Computed values

HSE06 predicts that Li on Ga's site next to S on N's site in wurtzite GaN (P63mc) (charge +1, spin 1, about Cs symmetry, nucleus: Ga with 4 N at 1.92 to 1.98 Å, 1.98 Å from the atom with the most spin, mean of 2 alike) (remark: the isotropic part lacks core polarization) has a gallium-69 hyperfine parameter along the principal axis of weakest coupling of -45.4 MHz, an intermediate-magnitude principal value of the ⁶⁹Ga hyperfine tensor of -51.7 MHz and a ⁶⁹Ga A-tensor eigenvalue of largest magnitude of -52.1 MHz.